At the optB88-vdW//rev-vdW-DF2 level, the reaction RuCp(CO)2* → RuCp(CO)* + CO* on Ru(10-11) (remark: this method puts whole depositions too far uphill) shows a reaction energy with each species adsorbed separately of -0.40 eV.
According to RPBE//r2SCAN+rVV10, the reaction N-AlMe(OiPr)* + N → N-AlMe(OCMe2)* + NH (hydrogen abstraction by a radical; following N-H* + AlMe2(OiPr) → N-AlMe(OiPr)* + CH4; the grafted Al is bonded to one N and one NH2 of the surface) on AlN(10-10) surface with one NH2 bonded to each topmost Al atom and one H to each topmost N atom (A_cell = 0.93 nm²) (remark: not checked against measurements) has a ΔE_rxn (separated reactants → separated products) of 0.12 eV, an energy change on going from infinitely separated reactants to surface-bound products, before any desorb of 0.10 eV and a gaseous product desorption energy of 0.02 eV.
According to rev-vdW-DF2, loss of one H atom from adsorbed CH2OH to the surface, forming HCHO* and H*, on Si-terminated Mo5Si3(110) (remark: not checked against measurements) has a reaction energy with each species adsorbed separately of -0.99 eV.
According to optB88-vdW//r2SCAN+rVV10, the reaction Mo(cht)(CO)3 → Mo(cht)(CO)2* + CO (Mo(cht)(CO)3 = tricarbonyl(cycloheptatriene)molybdenum) on non-crystalline SiO2 with 4.1 surface OH groups per square nanometer (in-plane cell area 1.45 nm²) (remark: not checked against measurements; one patch of a glass that a learned potential made; the slab has a lower form) has a ΔE_rxn (separated reactants → adsorbed products) of 0.31 eV, a ΔE_rxn (separated reactants → separated products) of 0.49 eV and a by-product desorption energy of 0.18 eV.
At the optB88-vdW//rev-vdW-DF2 level, SiH3Cl* dissociation to SiH3* + Cl* at the (111) surface of molybdenum (remark: not checked against measurements) shows a reaction energy with each species adsorbed separately of -1.91 eV.
At the r2SCAN+rVV10//rev-vdW-DF2 level, the elementary step TaCl2(ads) + H(ads) → TaCl(ads) + HCl(ads) on the Si-terminated (10-12) surface of TaSi2 (remark: this method puts whole depositions too far uphill) shows a reaction energy with each species adsorbed separately of 1.46 eV.
At the r2SCAN+rVV10//rev-vdW-DF2 level, the reaction SiCl2F* → SiCl2* + F* on Si-terminated Mo3Si(110) (remark: not checked against measurements) shows a reaction energy with each species adsorbed separately of 0.35 eV.
At the HSE06-D3(BJ)//r2SCAN+rVV10 level, the reaction HfI4 → HfI3* + I* on m-ZrO2(-111) hydroxylated with 4.5 bridging OH nm⁻² (in-plane cell area 1.33 nm²) (remark: not checked against measurements) shows a ΔE_rxn (separated reactants → adsorbed products) of -4.15 eV.